{"formula": "H-covered Si(110) (one H on each first-layer Si) after incorporating 3.2 HF units per nm² of surface", "case": "recoil ejection of SiF3 from the surface, kick along the outward normal to the group SiF3 as a whole, which has 1 Si-Si bond to the surface and whose Si lies 0.97 Å below the highest atom, 1.25 nm² cell at 0 K, one trajectory after a recoil of 5.712 eV", "xc": "r²SCAN molecular dynamics", "maximum restoring force on SiF3 [eV/Å]": 2.28, "SiF3 displacement along the outward normal at peak force [Å]": 0.91, "polar ejection angle θ of SiF3 at the moment of escape [degrees]": 19, "parallel kinetic energy E_∥ of SiF3 on clearing the surface [eV]": 0.09, "rotational and vibrational kinetic energy of SiF3 on leaving the surface [eV]": 0.13, "substrate kinetic energy as SiF3 escapes from the surface [eV]": 0.45}